Simulation summary

formula; space group; case; method; remark; result
β-Si3N4(0001) with 6.0 NH2 and 6.0 NH per nm²; -; "reaction N-H* + N-Zr(NMe2)3* → (N)2Zr(NMe2)2* + HNMe2 (later ligand exchange; following N-H* + Zr(NMe2)4 → N-Zr(NMe2)3* + HNMe2; the grafted Zr is bonded to one NH and one NH2 of the surface), 1.50 nm² cell"; HSE06-D3(BJ)//r2SCAN+rVV10; not checked against measurements; reaction energy (to the separated products, at the best site found) 0.34 eV
α-GeSe; Pnma; Au on Ge's site, with the pure elements as reservoirs; rev-vdW-DF2 with HSE06 band edges; not checked against measurements; "formation energy with Fermi level in mid gap 1.08 eV; most stable charge with Fermi level in mid gap -1 e"
gaseous SiH3(NsBu2); -; name: (di-sec-butylamino)silane (DSBAS); G0W0@ωB97X-D3(BJ)//ωB97X-D3(BJ); not checked against measurements; "binding energy of occupied level 17 (counted from the highest, with levels of like energy grouped) 20.7 eV; binding energy of occupied level 18 (counted from the highest, with levels of like energy grouped) 21.1 eV; binding energy of occupied level 19 (counted from the highest, with levels of like energy grouped) 23.2 eV; binding energy of occupied level 20 (counted from the highest, with levels of like energy grouped) 24.2 eV; binding energy of occupied level 21 (counted from the highest, with levels of like energy grouped) 25.3 eV; binding energy of occupied level 22 (counted from the highest, with levels of like energy grouped) 27.7 eV"
GaN with Si3N4 films on its polar faces; -; "N atom (bonded to 1 N at 1.52 Å, 2 Si at 1.90 to 1.92 Å and 1 Ga at 2.14 Å; 0.0 Å from the defect's centre; 1.4 Å into the amorphous Si3N4 from the interface at the Ga face (0001) of GaN) at an N dangling bond (backed by two Si and one Ga) (charge +1; 1.4 Å into the amorphous Si3N4 from the interface at the Ga face (0001) of GaN) in a stack"; HSE06; one small model of the interface; intrinsic-atomic-orbital (IAO) charge of N (ground state) -0.63 e
SiH(CH3)3* dissociation into SiH(CH3)2* and CH3* on F-precovered Mo(110) (10.7 F/nm²); -; supercell area of 1.12 nm²; harmonic transition-state theory on rev-vdW-DF2; "this method missed its lab check on clean surfaces' barriers; the layer rearranges into a higher form than its reference, and a lower one may exist; the layer has a lower arrangement that the search missed; only an estimate, as no saddle converged; may be too fast, as any rise to the separated fragments isn't counted"; "log10 of the forward rate constant in s⁻¹ (200 °C) -2.9; log10 of the forward rate constant in s⁻¹ (300 °C) -0.3; log10 of the forward rate constant in s⁻¹ (400 °C) 1.5"
NH2/H-terminated AlN(10-10) (one NH2 on each surface Al, one H on each surface N); -; "band of the rock of CH3 bonded to N (mixed with the rock of CH3 bonded to C; the lower in wavenumber of 2 such; 4 modes per cell) at the reacting site after the step N-H* + Hf(NEtMe)4 → N-Hf(NEtMe)3* + HNEtMe, 0.9 nm² surface cell"; r2SCAN+rVV10; "noisy force constants; the product may have lower forms"; share of the named motion in the band 65 %
cubic zinc(II) sulfide; -; H_i–Cl_S complex, charge 0, atom: S with 4 Zn at 2.31 to 2.33 Å, 2.9 Å from the defect; r2SCAN ΔSCF; such values missed their lab check, which had only other elements; "core-level S 2p binding-energy shift (relative to the perfect crystal) -0.15 eV; initial-state part of the S 2p shift (relative to the perfect crystal) -0.14 eV; final-state (screening) part of the S 2p shift (relative to the perfect crystal) -0.01 eV"
amorphous In-Ga-Zn oxide (In:Ga:Zn = 1:1:2); -; "O atom (bonded to 2 In and 2 Zn; 3.26 Å from the defect) at an O vacancy (charge 0; the missing O was bonded to 2 In and 1 Ga; nearest metals Ga at 1.5 Å, In at 1.7 Å, In at 2.2 Å, Ga at 3.3 Å and Ga at 3.5 Å)"; HSE06 on r2SCAN geometries; "such values missed their lab check; a learned potential made the glass"; quadrupole coupling C_Q of ¹⁷O 2.15 MHz
gaseous BMe2Cl; -; name: chlorodimethylborane; binary-encounter-Bethe (BEB) theory on G0W0 levels//ωB97X-D3(BJ); this method missed its lab check; peak total electron-impact ionization cross section 11.6 Å²
amorphous LaAlO3 network; -; reaction Al-O + NH3 → Al-NH2 + H-O of one molecule with one Al-O bond, one typical bond, r(Al–O) = 1.79 Å, CN(attacked Al) = 4 O, CN(leaving O) = 2 Al + 1 La, θ at O = 93°, 126° relative to the bond; r2SCAN on r2SCAN+rVV10 geometries; "barely checked against measurements; a learned potential made the glass; other bonds change too; probably about 0.2 eV too low, to judge by coupled cluster on molecules; the search is unsure in glasses with a metal; includes the molecule's move from another atom, where it may react more easily; the attacked bond doesn't fully break"; activation barrier (from the molecule's lowest state beside the bond) 1.21 eV
molybdenite (molybdenum(IV) sulfide); P63/mmc, #194; O_S–Cl_S complex, 2H polytype, at the measured lattice, charge +1, C3v symmetry, atom: the defect's O, with 3 Mo as neighbours; r2SCAN; -; "on-site force constant (stiffest axis, with all other atoms held) 14.4 eV/Å²; on-site force constant (middle axis, with all other atoms held) 13.9 eV/Å²; on-site force constant (softest axis, with all other atoms held) 13.7 eV/Å²"
HfO2; Pca21; Ti on Hf's site, charge +2, spin 1, about C1 symmetry, nucleus: Hf with 7 O at 2.02 to 2.28 Å, 2.28 Å from the atom with the most spin; HSE06; "hardly checked against measurements for such a metal; a lower, rearranged state exists; the electron may be partly the host's own; the isotropic part lacks core polarization"; "isotropic ¹⁷⁷Hf hyperfine coupling a -6.89 MHz; axial ¹⁷⁷Hf hyperfine coupling b (A∥ = a + 2b) -0.33 MHz"
Ru(0001) (clean); -; "band of the antisymmetric N-C stretch of CH3 bonded to N (mixed with the rock of CH3 bonded to N; one mode per cell) at the reacting site after the step SiMe3* → SiMe2* + Me* (earlier: SiMe3(NMe2) dissociates at its bond to NMe2), 1.0 nm² surface cell"; r2SCAN+rVV10; "such values missed their lab check in r2SCAN+rVV10; the product may have lower forms"; harmonic wavenumber 1138 cm-1
short-circuited RuO2(100)/Hf0.5Zr0.5O2(001)/RuO2(100) capacitor with a polar Pca2_1 film and O-terminated electrodes; -; 8 cation planes thick, ordered alloy, rutile RuO2 strained to fit the film, abrupt single-domain model, polarization counted from cubic fluorite, with 1 O added for each outermost cation at its top interface, at the top electrode; r2SCAN+rVV10; "this method missed its lab check; carriers spilled into the film in r2SCAN+rVV10, so barriers and fields reflect a pinned band edge, not the interface; sensitive to spin; includes any change in the interface's bonding"; "change in the electron barrier on polarization switching (pointing away from the electrode minus toward it) -1.22 eV; effective screening length -0.108 Å"
H interstitial in 3:1:2 (In:Si:Zn) amorphous In-Si-Zn oxide; -; simulation cell of 145 atoms, sample ID 2; r2SCAN + transition-state theory; "a learned potential made the glass; not checked against measurements"; "ratio of the proton's diffusivity to the deuteron's (at 100 °C) 2.2; ratio of the proton's diffusivity to the deuteron's (at 200 °C) 2.0; ratio of the proton's diffusivity to the deuteron's (at 300 °C) 1.8; ratio of the proton's diffusivity to the deuteron's (at 400 °C) 1.6"
uncovered Au(111) surface; -; reaction W(CO)6 → W(CO)5* + CO* (dissociative adsorption), 1.16 nm² supercell; r2SCAN+rVV10; not checked against measurements; "adsorption energy before reaction (negative if bound) -0.52 eV; reaction energy (from the separated reactants to the product) -0.85 eV; reaction energy (from the separated reactants to the product, at the best site found) -0.93 eV"